Computed values

Crystal & Symmetry & System & Functional & Remark & Result \\
\hline
ZrSi$_2$ & Cmcm & Zr-site W (W$_{Zr}$) & RPBE & not checked against measurements & formation energy above that of the most favorable W site, at the Zr-rich extreme where the formation energy of a native defect falls to zero 0.88 eV; formation energy above that of the most favorable W site, at the Si-rich extreme where the formation energy of a native defect falls to zero 0.00 eV; E$_f$ − E$_f$,min for W sites at mid-range chemical potentials 0.00 eV \\
TaSi$_2$ & P6$_2$22 & Si-site W (W$_{Si}$) & RPBE & not checked against measurements & formation energy above that of the most favorable W site, at the Ta-rich extreme where the formation energy of a native defect falls to zero 0.00 eV; formation energy above that of the most favorable W site, at the Si-rich extreme where the formation energy of a native defect falls to zero 5.48 eV; E$_f$ − E$_f$,min for W sites at mid-range chemical potentials 2.66 eV \\
Ni2Al3 & P-3m1 & W on Ni's site & PBEsol & not checked against measurements & formation energy above that of the most favorable W site, at the Ni-rich extreme where the formation energy of a native defect falls to zero 1.82 eV; formation energy above that of the most favorable W site, at the Al-rich extreme where the formation energy of a native defect falls to zero 0.90 eV; E$_f$ − E$_f$,min for W sites at mid-range chemical potentials 1.36 eV \\
RuSi & Pm$\bar{3}$m & Si-site W (W$_{Si}$) & r2SCAN & not checked against measurements & formation energy above that of the most favorable W site, at the Ru-rich extreme where the formation energy of a native defect falls to zero 2.43 eV; formation energy above that of the most favorable W site, at the Si-rich extreme where the formation energy of a native defect falls to zero 3.90 eV; E$_f$ − E$_f$,min for W sites at mid-range chemical potentials 3.16 eV \\
TiSi2 & Cmcm & W on Ti's site & r2SCAN & not checked against measurements & formation energy above that of the most favorable W site, at the Ti-rich extreme where the formation energy of a native defect falls to zero 0.24 eV; formation energy above that of the most favorable W site, at the Si-rich extreme where the formation energy of a native defect falls to zero 0.00 eV; E$_f$ − E$_f$,min for W sites at mid-range chemical potentials 0.00 eV \\
PtSi & Pnma & W on Pt's site & RPBE & not checked against measurements; the crystal distorts easily, so it may depend on the cell & formation energy above that of the most favorable W site, at the Pt-rich extreme where the formation energy of a native defect falls to zero 0.00 eV; formation energy above that of the most favorable W site, at the Si-rich extreme where the formation energy of a native defect falls to zero 0.00 eV; E$_f$ − E$_f$,min for W sites at mid-range chemical potentials 0.00 eV \\
CoSi & P213 & W on Si's site & r2SCAN & not checked against measurements & formation energy above that of the most favorable W site, at the Co-rich extreme where the formation energy of a native defect falls to zero 0.00 eV; formation energy above that of the most favorable W site, at the Si-rich extreme where the formation energy of a native defect falls to zero 1.39 eV; E$_f$ − E$_f$,min for W sites at mid-range chemical potentials 0.00 eV \\
CuAl & C2/m & Al-site W (W$_{Al}$), Al site, Wyckoff position 4i, nearest neighbor Cu at 2.50 Å, β = 125° & PBEsol & not checked against measurements & formation energy above that of the most favorable W site, at the Cu-rich extreme where the formation energy of a native defect falls to zero 1.21 eV; formation energy above that of the most favorable W site, at the Al-rich extreme where the formation energy of a native defect falls to zero 2.14 eV; E$_f$ − E$_f$,min for W sites at mid-range chemical potentials 1.68 eV \\
RhSi & Pnma & Rh-site W (W$_{Rh}$) & RPBE & not checked against measurements & formation energy above that of the most favorable W site, at the Rh-rich extreme where the formation energy of a native defect falls to zero 2.17 eV; formation energy above that of the most favorable W site, at the Si-rich extreme where the formation energy of a native defect falls to zero 0.00 eV; E$_f$ − E$_f$,min for W sites at mid-range chemical potentials 0.00 eV \\
Al$_3$Zr & I4/mmm & Al-site W (W$_{Al}$), Al sublattice 4d, Strukturbericht D0_23 & r2SCAN & not checked against measurements & formation energy above that of the most favorable W site, at the Al-rich extreme where the formation energy of a native defect falls to zero 2.68 eV; formation energy above that of the most favorable W site, at the Zr-rich extreme where the formation energy of a native defect falls to zero 0.10 eV; E$_f$ − E$_f$,min for W sites at mid-range chemical potentials 0.81 eV \\
RuAl & Pm$\bar{3}$m & Ru-site W (W$_{Ru}$) & RPBE & not checked against measurements & formation energy above that of the most favorable W site, at the Ru-rich extreme where the formation energy of a native defect falls to zero 3.08 eV; formation energy above that of the most favorable W site, at the Al-rich extreme where the formation energy of a native defect falls to zero 1.00 eV; E$_f$ − E$_f$,min for W sites at mid-range chemical potentials 2.04 eV \\
Ru$_2$Al$_3$ & I4/mmm & Ru-site W (W$_{Ru}$) & PBEsol & not checked against measurements & formation energy above that of the most favorable W site, at the Ru-rich extreme where the formation energy of a native defect falls to zero 3.77 eV; formation energy above that of the most favorable W site, at the Al-rich extreme where the formation energy of a native defect falls to zero 0.13 eV; E$_f$ − E$_f$,min for W sites at mid-range chemical potentials 1.95 eV \\
Al$_3$Nb & I4/mmm & Nb-site W (W$_{Nb}$), TiAl3 prototype, Pearson symbol tI8 & r2SCAN & not checked against measurements & formation energy above that of the most favorable W site, at the Al-rich extreme where the formation energy of a native defect falls to zero 0.00 eV; formation energy above that of the most favorable W site, at the Nb-rich extreme where the formation energy of a native defect falls to zero 0.02 eV; E$_f$ − E$_f$,min for W sites at mid-range chemical potentials 0.00 eV \\